interface of Ba₀.₅Ca₀.₅Sn₀.₇₅Ge₀.₂₅O₃ with LaAlₓY₁₋ₓO₃ (x = 0.75), coherently strained to (001)-oriented Ba₀.₅Ca₀.₅Sn₀.₇₅Ge₀.₂₅O₃ by a dielectric-dependent hybrid with spin–orbit coupling (remark: this method failed a lab check: barrier for electrons) => CBO (LaAl₀.₇₅Y₀.₂₅O₃ − Ba₀.₅Ca₀.₅Sn₀.₇₅Ge₀.₂₅O₃) 3.261 eV